Computed values

compound; case; functional; remark; result
silicon (100)-(2×1) with a single hydrogen on each dimer atom; "etch step (*Ge)(*Si)(*SiH)SiF + HF(g) + H2O(g) → (*Ge)(*Si)SiF2 + *SiH2 + H2O(g) (HF breaking the Si-Si dimer bond, with H2O as the proton's relay; Ge in place of one of the site's Si neighbours), in-plane supercell area: 1.18 nm2"; transition-state theory on r2SCAN+rVV10; this method missed its lab check on barriers; "log10 of the first-order rate constant in s⁻¹ for reaction of the adsorbed reactant at 25 °C -5.3; log10 of the first-order rate constant in s⁻¹ for reaction of the adsorbed reactant at 600 °C 6.1"
half-SH, half-H terminated Ge(100)-(2×1) surface (one of each per dimer, every SH on the same side of the row); etch step (*Ge)2(*GeH)Ge(SH) + HF(g) + H2O(g) → (*Ge)2(*GeH)GeF + H2O(g) + H2S(g) (HF replacing SH, with H2O as the proton's relay), site Ge starting with bonds to S at 2.26 Å and to Ge at 2.45, 2.46, 2.50 Å, 1.28 nm² cell; transition-state theory on ωB97M-V//r2SCAN+rVV10 with a CCSD(T) cluster correction; r2SCAN+rVV10 missed its lab check on barriers; "log10 of the first-order rate constant in s⁻¹ for reaction of the adsorbed reactant at 25 °C -11.9; log10 of the first-order rate constant in s⁻¹ for reaction of the adsorbed reactant at 250 °C -1.8; log10 of the first-order rate constant in s⁻¹ for reaction of the adsorbed reactant at 600 °C 3.5"
4H-SiC(0001) fully terminated by H on the top-layer Si atoms, one per atom; reaction Si-H* + AlMe3 → Si-AlMe2* + CH4 (ligand exchange on a hydrogen-ended surface), computational cell spanning 0.98 nm^2; transition-state theory on r2SCAN+rVV10; "not checked against measurements; on the hexagonally stacked one of this polytype's two terraces"; "log10 of the first-order rate constant in s⁻¹ for barrier crossing from the adsorbed state at 300 °C -2.1; log10 of the first-order rate constant in s⁻¹ for barrier crossing from the adsorbed state at 400 °C -0.1"
otherwise clean Si(001)-2×1; reaction F* + H* → HF(g) (recombinative desorption) at facing atoms of two dimer rows (Ge-F and Ge-H), 2.36 nm² cell; transition-state theory on rev-vdW-DF2//r2SCAN+rVV10; "r2SCAN+rVV10 missed its lab check on barriers; a state with two lone dangling bonds may have a lower, spin-polarized form"; "lg(k/s⁻¹) at 400 °C 3.8; lg(k/s⁻¹) at 600 °C 6.0; lg(k/s⁻¹) at 800 °C 7.5; lg(k/s⁻¹) at 1000 °C 8.4"
α-cristobalite SiO₂(101) at a hydroxyl coverage of 4.9 nm⁻² (one OH per silanol Si); "reaction Ga-O-H* + ZnEt2 → Ga-O-ZnEt* + C2H6 (next cycle's ligand exchange; following O-H* + GaMe3 → O-GaMe2* + CH4 and then O-GaMe2* + H2O → O-GaMe(OH)* + CH4 and then O-GaMe(OH)* + H2O → O-Ga(OH)2* + CH4; the grafted Ga is bonded to one O and one OH of the surface), computational cell spanning 1.63 nm^2"; transition-state theory on r2SCAN+rVV10; "this method missed its lab check on barriers; the starting surface has a lower form"; "log10 of the first-order rate constant in s⁻¹ for barrier crossing from the adsorbed state at 300 °C 5.6; log10 of the first-order rate constant in s⁻¹ for barrier crossing from the adsorbed state at 400 °C 6.7"
β-Si₃N₄(0001) surface with 6.0 NH₂/nm² and 6.0 NH/nm²; reaction N-H* + HfCl4 → N-HfCl3* + HCl (first ligand exchange), 1.50 nm² simulation cell; transition-state theory on rev-vdW-DF2//r2SCAN+rVV10; "r2SCAN+rVV10 missed its lab check on barriers; a higher saddle may lie on the way; a lower path may exist; the products lie above the transition state"; log₁₀ of the first-order rate constant for reaction from the adsorbed state, in s⁻¹, at 400 °C 6.9
non-crystalline HfO₂ with 6.7 surface OH per nm²; "reaction O-AlMe2* + H2O → O-AlMe(OH)* + CH4 (co-reactant's ligand exchange; following O-H* + AlMe3 → O-AlMe2* + CH4; the grafted Al is bonded to one O and one OH of the surface), 1.19 nm² simulation cell"; transition-state theory on r2SCAN+rVV10; "this method missed its lab check on barriers; a higher saddle may lie on the way; one patch of a glass that a learned potential made; the barrier may be largely the molecule's release from another site"; "log₁₀ of the first-order rate constant for reaction from the adsorbed state, in s⁻¹, at 300 °C 4.9; log₁₀ of the first-order rate constant for reaction from the adsorbed state, in s⁻¹, at 400 °C 6.1"
Cl-covered W(110) (0.9 Cl atoms per nm² on the terrace); etch step *WCl2 + *Cl → WCl3(g) (the W is an adatom, and takes Cl from the terrace), in-plane supercell area: 1.13 nm2; transition-state theory on rev-vdW-DF2//r2SCAN+rVV10; "not checked against measurements; a higher saddle may lie on the way; the products lie above the transition state"; "log10[k(25 °C)/s⁻¹] for crossing the barrier -9.2; log10[k(250 °C)/s⁻¹] for crossing the barrier 0.4; log10[k(600 °C)/s⁻¹] for crossing the barrier 5.5"
otherwise clean GaAs(110); reaction H* + H* → H2(g) (recombinative desorption) at two top atoms that face each other across a trough (Ga-H and As-H), 1.35 nm² cell; transition-state theory on HSE06-D3(BJ)//r2SCAN+rVV10; r2SCAN+rVV10 missed its lab check on barriers; "lg(k/s⁻¹) at 400 °C 8.0; lg(k/s⁻¹) at 550 °C 8.9; lg(k/s⁻¹) at 700 °C 9.6"